Simulation summary

α-Al₂O₃ (R3̄c) | GW (G0W0@r2SCAN) | calculated Eg: 9.7 eV [lab value: band gap = 8.7 eV (α, single crystal)]
Lu₂Co₃Ga₉ (Cmcm) | r²SCAN | ρ_calc: 9.14 g/cm³ | signed distance to the hull of all other phases (positive above): -9 meV per atom | cohesion energy: 3.89 eV atom⁻¹ | density of states at the Fermi level: 0.34 per eV per atom
SrOs₃PtSb₁₂ (R3̄) | r²SCAN | mean atomic volume: 24 Å³ per atom
ZnGeO₃ ilmenite | DD-r2SCANH with spin-orbit coupling | calculated Eg: 5.6 eV
Mg₂InBi₂ (P3̄m1) | r²SCAN | ΔEf: -0.2 eV atom⁻¹
Sc2Hf5N8 (I4/mmm), wavelength: 633, thickness: 10 | GGA-PBEsol | smallest principal value of ħω_p: 4.83 eV | ratio of the two largest principal plasma energies (smaller/larger): 1 | width of the transparency window above the lowest plasmon: 0.34 eV | reflectivity at 633 nm: 12 % | plasmonic quality factor −ε1/ε2 at 633 nm: 0.00 | CIELAB L*: 53
Cr₂Os₃C (P6̄m2) | a learned potential, on a structure that the potential relaxed and DFT didn't | volume after relaxation with a machine-learning interatomic potential instead of DFT: 11.81 Å³ per atom | MLFF formation energy E_form of the MLFF-optimised structure without DFT re-optimisation: 0.038 eV atom⁻¹ | ML-potential decomposition energy (negative if stable, structure relaxed by the potential and not by DFT): 79 meV per atom
Hf3TiN4 (I4/mmm) | GGA-PBEsol | ΔEf: -1.9 eV atom⁻¹
LiGa₃N₃H(101̄1) surface (P3m1) | r²SCAN | surface formation energy: 1.6 J/m^2
ZnSc₂S₄ thiospinel | r²SCAN | ρ_calc: 3.26 g/cm³ | signed distance to the hull of all other phases (positive above): 2 meV per atom
CsTlAg₂Mn₆Te₈ (Pmc2₁) | r2SCAN+rVV10 | mean atomic volume: 33 Å³ per atom
CaYFeO₄ (Cmc2₁) | r2SCAN+U | ΔEf: -2.9 eV atom⁻¹
Na3CrF6 (P21/c) | HSE (remark: the magnetic order is undecided) | net magnetization: 0.3 μB/atom
Li4Cu3 (P6/mmm) | r²SCAN | net magnetization: 0.0 μB/atom
Li₂CdGa₂O₅ (C222) | HSE | calculated Eg^dir: 3.30 eV | ρ_calc: 4.85 g/cm³ | signed distance to the hull of all other phases (positive above): 44 meV per atom
Be5Te4S (I-4) | r2SCAN+rVV10 | shear modulus: 47 GPa | Young modulus: 115 GPa
LiAl₂PS₂(100) surface (Pnnm) | r²SCAN | surface formation energy: 0.2 J/m^2
MgMo3Te4I4 (R3m), (10-11) surface | r2SCAN+rVV10 (remark: may be polar) | surface formation energy: 0.5 J/m^2
Mg6Ti3C2O7 (P-3m1) | r²SCAN | energy width of the hyperbolic regime: 0.70 eV | CIELAB chroma: 7 | CIELAB L*: 44 | a*: 1 | CIELAB b*: 7 | smallest principal value of ħω_p: 0.00 eV
YScTe2Se2 (P21) | r²SCAN | ρ_calc: 5.39 g/cm³ | signed distance to the hull of all other phases (positive above): 85 meV per atom | cohesion energy: 4.47 eV atom⁻¹
Bi3NbO7 (C2221) | HSE | calculated Eg: 3.1 eV
Ru₃Pt₃Ga₁₀ (P4̄n2) | r²SCAN | ρ_calc: 10.75 g/cm³ | cohesion energy: 4.54 eV atom⁻¹ | density of states at the Fermi level: 0.094 per eV per atom
ScMgRhSn (F4̄3m) | GGA-PBEsol | net magnetization: 0.0 μB/atom
ZrMoSn (I4/mmm) | r²SCAN | mean atomic volume: 20 Å³ per atom
GaAl2P3 (Cc) | HSE | calculated Eg^dir: 2.63 eV
NdCd₄ (Imma) | Meep, on r2SCAN | WGP ER (λ = 193 nm): 4.4 dB | TM transmittance of the wire-grid polarizer at 193 nm: 25 %
K4Tl3Pd6Se12I (R3) | HSE | mean atomic volume: 28 Å³ per atom
HfNb₇Mo₄ (P3̄m1) | r²SCAN | r2SCAN resistivity of a square wire of width 8 nm at 300 K: 31.1 uOhm cm
GaTeBr (Pnnm), carriers: electrons, per-atom: 0.05 | r²SCAN (remark: the doped crystal may be unstable) | Tc at 0.05 e/atom electron doping (r2SCAN): 18.1 K | r2SCAN superconducting transition temperature from anisotropic theory with 0.05 added electrons per atom: 18.3 K | EPC constant λ at an n-type doping level of 0.05 electrons/atom (r2SCAN): 3.49 | α²F-weighted log-average phonon energy from r2SCAN with 0.05 excess electrons per atom: 5.5 meV
TaNb₂B₂ (P4/mbm) | r²SCAN | calculated Eg: 0.0 eV
In2GeTe3 (Immm) | r²SCAN | net magnetization: 0.0 μB/atom
Na₃Au₂InO₄ (I222) | r²SCAN | shear modulus: 19 GPa | Young modulus: 49 GPa